Simulation summary

Compound	System	Theory	Remark	Decades of uptake selectivity, TiN(100) over SiO2, at 250 °C
clean TiN(100) vs. a-SiO2 with 4.1 OH/nm²	initial uptake of MoCl5 after the inhibitor pyridine (100 Pa; a full layer wherever it stays), partial pressure of the precursor: 10 Pa	transition-state theory on optB88-vdW//r2SCAN+rVV10 (no better than guessing on published processes)	r2SCAN+rVV10 missed its lab check on sticking probabilities; first steps on ideal surfaces, not a film's selectivity; one patch of a glass that a learned potential made; the slab has a lower form; this approach missed its lab check on selectivity; uptake on SiO2 may be too low; uptake on TiN(100) may be too high	0.0